LAK on r2SCAN geometries run on low-density amorphous InGaZnO4 (5.53 g/cm³), Zn atom (neighbours O at 1.88, 1.91 and 2.00 Å; nearest metal Zn at 3.10 Å; 2.26 Å from the defect) at an O vacancy (charge +2; the missing O was bonded to 1 Ga and 2 Zn; nearest metals Zn at 2.3 Å, Ga at 2.3 Å, Ga at 3.0 Å, Zn at 3.2 Å and Ga at 3.8 Å) (remark: such values missed their lab check; a learned potential made the glass; includes a lasting rearrangement of the glass) finished: QCC C_Q for Zn-67 = 44.8 MHz, η_Q = 0.76
r2SCAN with semicore states run on amorphous In-Ga-Zn oxide (In:Ga:Zn = 4:2:3), Zn atom (bonded to 4 O at 1.89 to 2.03 Å), defect-free, quenched sample 6 (remark: such values missed their lab check; a learned potential made the glass) finished: QCC C_Q for Zn-67 = 25.9 MHz
LAK on r2SCAN geometries run on amorphous oxide with a metal composition of In:Ga:Zn = 5:1:6, Zn atom (bonded to 4 O at 1.92 to 2.08 Å) (the higher in coupling of 2 such), defect-free, quenched sample 3 (remark: such values missed their lab check; a learned potential made the glass) finished: QCC C_Q for Zn-67 = 22.8 MHz
LAK on r2SCAN geometries run on amorphous oxide with a metal composition of In:Ga:Zn = 3:1:2, Zn atom (bonded to 4 O; 3.95 Å from the defect) at interstitial H (charge -1; as a hydroxyl; nearest metals Zn at 2.5 Å, Ga at 2.9 Å, In at 2.9 Å, Ga at 2.9 Å and In at 3.0 Å) (remark: such values missed their lab check; a learned potential made the glass; it may ionize in a larger cell; metals trap two of the electrons, and in HSE06 such forms are almost never as stable as charge +1; the sign means little, as η is near 1) finished: QCC C_Q for Zn-67 = 13.9 MHz
r2SCAN run on non-crystalline In-Zn oxide of metal composition In:Zn = 1:5, Zn atom (neighbours O at 1.98, 2.01 and 2.02 Å; H at 1.69 Å; nearest metal Zn at 2.79 Å; 1.68 Å from the defect) at an O vacancy holding one H (charge -1; as H on metal; the missing O was bonded to 4 Zn; nearest metals Zn at 1.8 Å, Zn at 1.9 Å, Zn at 2.1 Å, Zn at 2.7 Å and Zn at 3.1 Å) (remark: such values missed their lab check; a learned potential made the glass; it may ionize in a larger cell; metals trap two of the electrons, and in HSE06 such forms are almost never as stable as charge +1) finished: QCC C_Q for Zn-67 = 13.6 MHz, η_Q = 0.34
HSE06 on r2SCAN geometries run on non-crystalline Ga-Zn oxide of metal composition Ga:Zn = 1:2, Zn atom (bonded to 4 O; 3.97 Å from the defect) at interstitial H (charge -1; as H on metal; nearest metals Zn at 1.7 Å, Zn at 1.7 Å, Zn at 2.8 Å, Ga at 2.8 Å and Zn at 3.1 Å) (remark: such values missed their lab check; a learned potential made the glass; usually not the lowest form at this charge) finished: QCC C_Q for Zn-67 = -23.4 MHz
HSE06 on r2SCAN geometries run on amorphous In-Ga-Zn oxide (In:Ga:Zn = 1:3:2), Zn atom (bonded to 3 O and 1 H; to 4 O without the defect; 1.91 Å from the defect) at an O vacancy holding one H (charge +1; as H on metal; the missing O was bonded to 1 In, 1 Ga and 2 Zn; nearest metals Ga at 1.7 Å, Zn at 2.1 Å, Zn at 2.3 Å, In at 2.8 Å and Ga at 3.5 Å) (remark: such values missed their lab check; a learned potential made the glass) finished: QCC C_Q for Zn-67 = 40.8 MHz
HSE06 on r2SCAN geometries run on amorphous oxide with a metal composition of In:Ga:Zn = 1:1:4, Zn atom (bonded to 4 O; 4.00 Å from the defect) at an O vacancy holding one H (charge -1; as H on metal; the missing O was bonded to 1 In and 3 Zn; nearest metals Ga at 1.5 Å, In at 1.8 Å, Zn at 2.5 Å, Zn at 2.6 Å and Zn at 3.3 Å) (remark: such values missed their lab check; a learned potential made the glass; metals trap two of the electrons, and in HSE06 such forms are almost never as stable as charge +1) finished: QCC C_Q for Zn-67 = 16.3 MHz
LAK on r2SCAN geometries run on non-crystalline Ga-Zn oxide of metal composition Ga:Zn = 1:1, Zn atom (bonded to 4 O; 2.62 Å from the defect) at interstitial H (charge -1; as H on metal; nearest metals Zn at 1.6 Å, Ga at 2.6 Å, Zn at 2.6 Å, Zn at 3.0 Å and Ga at 3.1 Å) (remark: such values missed their lab check; a learned potential made the glass; usually not the lowest form at this charge) finished: QCC C_Q for Zn-67 = 14.8 MHz
r2SCAN run on non-crystalline In-Zn oxide of metal composition In:Zn = 1:3, Zn atom (bonded to 4 O at 1.90 to 2.12 Å), defect-free, quenched sample 4 (remark: such values missed their lab check; a learned potential made the glass) finished: QCC C_Q for Zn-67 = 24.1 MHz, η_Q = 0.82
HSE06 on r2SCAN geometries run on amorphous In-Ga-Zn oxide (In:Ga:Zn = 2:3:1), Zn atom (bonded to 4 O; 3.68 Å from the defect) at an O vacancy (charge +2; the missing O was bonded to 1 In and 2 Ga; nearest metals Ga at 2.2 Å, In at 2.3 Å, Ga at 2.4 Å, Ga at 3.4 Å and Zn at 3.5 Å) (remark: such values missed their lab check; a learned potential made the glass) finished: QCC C_Q for Zn-67 = -24.1 MHz
r2SCAN run on amorphous oxide with a metal composition of In:Ga:Zn = 2:1:3, Zn atom (bonded to 4 O; 3.83 Å from the defect) at interstitial H (charge -1; as H on metal; nearest metals Ga at 1.7 Å, Zn at 2.0 Å, Zn at 2.4 Å, Zn at 2.8 Å and Zn at 3.2 Å) (remark: such values missed their lab check; a learned potential made the glass; usually not the lowest form at this charge) finished: QCC C_Q for Zn-67 = 9.8 MHz, η_Q = 0.20